1. BeLaN₂ in Immm: a learned potential, which relaxed it where DFT didn't average atomic volume at the MLIP-relaxed geometry 12.83 Å³/atom, ΔEf (MLIP-only relaxation) -1.052 eV/atom, distance to the convex hull for the structure optimised solely with a machine-learnt potential 186 meV/atom